monoclinic TaWS4 in Cm by PBE+D3(BJ) → lattice constant a 11.99 Å, lattice constant b 3.233 Å, lattice constant c 5.612 Å, density 7.624 g/cm³, mean distance to the nearest neighbour 2.422 Å, β of the conventional cell 99.07 °